DFT results

InGaZnO4 quenched into the amorphous state at 270 K ps⁻¹, Zn atom (bonded to 4 O; 3.17 Å from the defect) at an O vacancy (charge 0; the missing O was bonded to 2 In and 2 Zn; nearest metals Zn at 1.7 Å, In at 1.9 Å, In at 2.1 Å, Zn at 2.6 Å and Zn at 3.2 Å) by HSE06 on r²SCAN geometries (remark: such values missed their lab check; a learned potential made the glass) => ⁶⁷Zn C_Q 32.8 MHz
amorphous In-Ga-Zn-O (In:Ga:Zn = 1:1:2), Zn atom (bonded to 4 O at 1.90 to 2.22 Å), defect-free, quenched sample 1 by HSE06 on r²SCAN geometries (remark: such values missed their lab check; a learned potential made the glass; the sign means little, as η is near 1) => ⁶⁷Zn C_Q 29.6 MHz